DFT results

compound & system & method & remark & C 1s BE (vs. E$_{vac}$ of the adsorbate-free surface, one-point calibration to experiment) [eV] \\
\hline
(101)-oriented α-cristobalite SiO$_2$ with surface concentrations of 2.4 × 10¹⁴ OSi(CH3)3/cm² and 2.4 × 10¹⁴ OH/cm² & C atom (in a molecule with no bond to the surface; bonded to N and 2 C; C-N 1.35 Å, C-C 1.40 to 1.41 Å) of intact adsorbed benzotriazole, coverage 0.61 per nm² & r²SCAN ΔSCF on r²SCAN+rVV10 geometries & its lab check passed, but had no case like this; one of several forms of this termination & 290.99 \\
hydroxylated m-HfO$_2$($\bar{1}$11) with 2.3 terminal OH, 2.3 bridging OH and 2.3 H$_2$O per nm² & C atom (bonded to 3 H and C; one of 4 alike) of intact adsorbed Hf(NEtMe)4, coverage 0.76 per nm² & r²SCAN ΔSCF on r²SCAN+rVV10 geometries & its lab check passed, but had no case like this; at best metastable, as a reacted form is lower; a bond of the surface opens & 289.61 \\
a-Al$_2$O$_3$ (7.2 OH/nm²) & C atom (bonded to 2 H and 2 C; C-C 1.52 to 1.53 Å) of intact adsorbed BuPO3H2, coverage 0.45 per nm² & HSE06 ΔSCF on r²SCAN+rVV10 geometries & its lab check passed, but had no case like this; one small patch, and a learned potential made the glass; the surface is metastable, as it has a lower form & 290.07 \\
hydroxyl-covered wurtzite-type ZnO(0001) bearing 5.6 bridge-bonded OH groups per square nanometer & C atom (bonded to 3 H and C; C-C 1.53 Å) of intact adsorbed acetylacetone (enol), coverage 0.92 per nm² & PBEsol ΔSCF on r²SCAN+rVV10 geometries & the slab has an unscreened polarization field; the slab's own field lowers the top's lines by roughly 0.2 eV against the substrate's; at best metastable, as a reacted form is lower; a bond of the surface opens & 288.12 \\